Calculated properties

According to PBEsol on r2SCAN geometries, the recoil ejection of SiH from the surface of Si(100)-(2×1):H with one H per dimer Si atom (kick 25° from the outward normal at a random open azimuth to the group SiH as a whole, which has 3 Si-Si bonds to the surface and whose Si lies 1.39 Å below the highest atom, 1.18 nm² cell at 0 K) (remark: the same calculation in r2SCAN missed its lab check on differences between elements' cohesive energies) has a frozen-atom removal energy (to take neutral SiH far away with every atom frozen) of 7.16 eV.